Simulation summary

When L10 NiFe is calculated with RPA@PBEsol (remark: doubtful: it includes the strain energy of another functional's geometry), the formation energy is -0.08 eV/atom.
When tetragonal Al₆BiSbTe₄ (space group P4/nmm) (periodic 2/2 multilayer) is calculated with PET-OMAD-S (machine-learned potential), the formation energy is -0.14 eV/atom.
We ran PET-OMAD-S (machine-learned potential) on rhombohedral CdZn₅Se₃S₃ (space group R3) (periodic 1/1 multilayer) and found that its formation energy is -0.70 eV/atom.
We ran r²SCAN on monoclinic HgCu₂SbSe₂S₂ (space group Cm) (periodic 2/2 multilayer) and found that its formation energy is -0.21 eV/atom.
We ran AM05 on Ce2Co2SiGeH2 (space group P4mm) (1 + 1 superlattice) (remark: doubtful: it includes the strain energy of another functional's geometry) and found that its formation energy is -0.67 eV/atom.
When HfPd2Cu (space group P4/mmm) is calculated with r²SCAN, the formation energy is -0.50 eV/atom.
We ran rev-vdW-DF2 on LiTlBr2Cl2 (space group Cm) (1 + 1 superlattice) and found that its formation energy is -1.14 eV/atom.
When Ba2Cu3 (space group R-3m) is calculated with PET-OMat-S (machine-learned potential), the formation energy is 0.04 eV/atom.
We ran GGA-PBEsol on BeCd2SSe2 (space group Imm2) and found that its formation energy is -0.61 eV/atom.
We ran r2SCAN+D4 on monoclinic Rb₂Al₂BiAsH₂ (space group Pm) (periodic 1/1 multilayer) (remark: doubtful: it includes the strain energy of another functional's geometry) and found that its formation energy is -0.42 eV/atom.
When hexagonal KAuAl₂O₄ (space group P6̄m2) (periodic 1/1 multilayer) is calculated with GGA-PBEsol, the formation energy is -2.07 eV/atom.
When orthorhombic Hf₂TaNbSi₂ (space group Pma2) (periodic 2/2 multilayer) is calculated with HSE (remark: doubtful: it includes the strain energy of another functional's geometry), the formation energy is -0.74 eV/atom.
When Co4NiAg (space group Amm2) is calculated with PET-OMat-S (machine-learned potential), the formation energy is 0.21 eV/atom.
We ran GGA-PBEsol on trigonal Mo₃MnIn₂C₂ (space group P3m1) and found that its formation energy is -0.07 eV/atom.
We ran LDA on Mn3Fe3Co2 (space group Pmm2) (1 + 1 superlattice) (remark: doubtful: it includes the strain energy of another functional's geometry) and found that its formation energy is -0.15 eV/atom.
When tetragonal FeCoGaGe (space group P4/mmm) (periodic 2/2 multilayer) is calculated with r²SCAN (remark: doubtful: it includes the strain energy of another functional's geometry), the formation energy is 0.08 eV/atom.